DFT results

Sc5Pt4In (P4/mmm); r2SCAN; shear modulus 39.1 GPa; Young's modulus (Y) 106 GPa; Poisson's ratio 0.35; density ρ 9.93 g/cm3; incompressibility K 117 GPa; elastic anisotropy index Aᵁ 1.1
DyCo4B (P6/mmm); r2SCAN (remark: 4f levels left out); calculated VBM–CBM gap 0.00 eV
CrWF6 (R-3); r2SCAN+U; formation energy -2.78 eV per atom
Y4AuGe8 (Pmm2); r2SCAN; CIE L* 79; CIELAB a* 1; yellowness (b*) 3; CIELAB chroma 4
ordered Mg0.5Zn1.5Pd (C2/c); r2SCAN; plasma energy 5.71 eV; root-mean-square Fermi velocity 8.18 ×10⁵ m/s; ρ0 × λ 13.1 ×10⁻¹⁶ Ω m²; lowest free-carrier plasma energy 5.08 eV; plasma frequency along the direction where it is highest 6.45 eV; product of bulk resistivity and mean free path (ρ0λ) along the optimal axis 10.8 ×10⁻¹⁶ Ω m²
CaNiSi2 (P6_3/mmc); r2SCAN; imaginary dielectric function ε2 (interband only) at 3 eV 9.6; imaginary dielectric function ε2 (interband only) at 5 eV 9.2
IrSn3S (C2/c); r2SCAN shifted to the HSE06 gap; refractive index along c* at a wavelength of 589 nm 4.29; refractive index na at 589 nm 4.47; refractive index for 589 nm light polarised parallel to the b-axis 5.13
BaGa2Te2S2 (Cccm); r2SCAN+rVV10; density-of-states mass of conduction electrons 0.44 m0; conduction band effective density of states Nc at room temperature 7.4e+18 cm⁻³; energy separation to the next conduction band 1.21 eV; valence-band hole effective mass 0.76 m0; valence band DOS mass 1.7 m0; effective DOS Nv (T = 300 K) 5.4e+19 cm⁻³
C14H19BrO4 (P21); r2SCAN+rVV10; formation energy -0.27 eV per atom
Sc2InGa2 (P4/mbm); r2SCAN; spectral reflectance R(λ) at 450 nm 51 %; spectral reflectance R(λ) at 550 nm 51 %; spectral reflectance R(λ) at 633 nm 50 %; spectral reflectance R(λ) at 650 nm 51 %
Sc2Po3 (C2/m); r2SCAN+rVV10; N(EF) with SOC 0.17 per eV per atom
Mg2InSn3 (P4/mmm); r2SCAN; average net Bader charge per Mg atom 1.46 e; average net Bader charge per In atom 0.17 e; average net Bader charge per Sn atom -1.03 e
K2PbVCl6 (P-1); r2SCAN+U+rVV10; energy separation to the next valence band of the same spin 0.00 eV
CaCoRhAs2 (I-4m2); r2SCAN; average net Bader charge per Ca atom 1.42 e; average net Bader charge per Co atom 0.17 e; average net Bader charge per Rh atom -0.51 e; average net Bader charge per As atom -0.54 e
Ti6Ni5Pt (P-1); r2SCAN; cell volume per atom 13.8 A^3/atom
TlCu2ZrF8 (C2/m); r2SCAN+U; number of electrons in occupied 6s states per Tl atom 1.9; mean energy of the filled thallium 6s states measured from the Fermi level -4.55 eV; number of electrons in occupied 6p states per Tl atom 0.4; mean energy of the filled thallium 6p states measured from the Fermi level -5.67 eV; number of electrons in occupied 3d states per Cu atom 9.5; mean energy of the filled copper 3d states measured from the Fermi level -2.96 eV
Na3Pr2SmSe6 (C2/m); r2SCAN+rVV10; density-of-states mass of conduction electrons 1.2 m0; conduction band effective density of states Nc at room temperature 3.4e+19 cm⁻³; energy separation to the next conduction band 0.41 eV; valence-band hole effective mass 1.1 m0; valence band DOS mass 3.3 m0; effective DOS Nv (T = 300 K) 1.5e+20 cm⁻³
HfTiCl6 (P-31c); r2SCAN+U+rVV10 shifted to the HSE06 gap; calculated onset–gap separation (E_onset − E_gap) 0.06 eV; absorption threshold for vertical transitions at α = 10 μm⁻¹ 2.47 eV; α_dir(589 nm) 2.1 per μm; ideal solar cell efficiency for a 0.5 μm thick absorber with direct absorption only 16.0 %
C15H16INO3 (P2_1); r2SCAN+rVV10 shifted to the HSE06 gap; absorption threshold for vertical transitions at α = 1 μm⁻¹ 5.00 eV; calculated onset–gap separation (E_onset − E_gap) 0.03 eV; absorption threshold for vertical transitions at α = 10 μm⁻¹ 5.18 eV; α_dir(589 nm) 0.00 per μm; ideal solar cell efficiency for a 0.5 μm thick absorber with direct absorption only 0.0 %
TbHI2 (R3m); r2SCAN+rVV10; cell volume per atom 26.6 A^3/atom
Sc2Au3In (P-3m1); r2SCAN; unscreened intraband plasma energy 3.61 eV; lowest of the three principal unscreened plasma energies 3.09 eV; lowest plasmon energy ħω_pl 11.90 eV; negative of the ratio of the real to the imaginary part of the permittivity at 633 nm 0.40; solar absorptance at zero transmittance 39 %; luminous transmittance of a 10 nm thick film 34 %
Rh2CrSi (I4/mmm); r2SCAN; elastic tensor component C11 287 GPa; elastic tensor component C12 212 GPa; elastic tensor component C13 186 GPa; elastic tensor component C33 351 GPa; elastic tensor component C44 129 GPa; elastic tensor component C66 167 GPa
Al2BiAs (I-42d); GW (G0W0 from r2SCAN); calculated lowest direct bandgap 1.63 eV; quasiparticle residue at the top of the valence band 0.78; QP weight at the CBM 0.78; calculated energy gap including spin-orbit interaction 1.33 eV; calculated lowest direct bandgap including spin-orbit interaction 1.33 eV
C16H14ClNO4 (P-1); r2SCAN+rVV10 shifted to the HSE06 gap; long-wavelength index of refraction 1.79; high-frequency dielectric constant ε∞ 3.20; real refractive index (589 nm) 1.86; Δn (long-wavelength limit) 0.345; birefringence at 589 nm 0.434; Vd 11